First-principles data

[optB88-vdW] Mo4S3Te5 (space group Cm): CBM effective mass = 0.66 mₑ